First-principles data

SnS monolayer (SnS structure type), at -4% biaxial strain, in a form that is relaxed from a start with the two planes slid opposite ways, and the metals close together between the chalcogens, on the polar form's lattice
functional: PBEsol
remark: not checked against measurements; the gap closes, so it's sensitive to the k-mesh; it has no polar well
total energy with respect to the polar structure: 519.68 meV per 4-atom cell